Simulation summary

formula & case & theory & remark & selenium-77 isotropic hfcc [MHz] & ⁷⁷Se anisotropic HFCC A_dip (A∥ = A_iso + 2A_dip) [MHz] \\
\hline
monoclinic HfO2 & selenium dopant on an oxygen site, charge +3, spin 1/2, on the O site with 3 Hf at a mean 2.08 Å, about C1 symmetry, nucleus: Se with 2 O at 1.93 to 1.98 Å and 3 Hf at 2.55 to 2.83 Å, part of the defect and with the most spin & r2SCAN on HSE06 geometries & this charge is never the stable one; the isotropic part lacks core polarization; in a test radical the isotropic part was over 25% off the all-electron value & 1128 & 257 \\